hexagonal Ag3 Ba2 Ga6 Hg1 (P-6m2); r2SCAN (remark: doubtful); ΔH_mix relative to BaAg2Ga3 (P6/mmm) and BaHg2Ga3 (P6/mmm): -2.121 meV per atom